1. Mg6AuGa (100) (I4/mmm), t_film = 12.3 Å: OFR2 DOS near E_F (about ±0.2 eV) 0.368 states/eV per atom
2. MnGaSn (I4/mmm), (001) surface, 12.2 Å film: DFT-r2SCAN DOS near E_F (about ±0.2 eV) 0.483 states/eV per atom, spin polarisation in the vicinity of the Fermi level -35.13 %, maximum local spin moment 3.795 μ_B
3. Ti5Pd (Cmmm): DFT-PBEsol DOS near E_F (about ±0.2 eV) 1.355 states/eV per atom
4. AuCu3In (Imma), (001) surface, 19.1 Å film: optPBE-vdW DOS near E_F (about ±0.2 eV) 0.290 states/eV per atom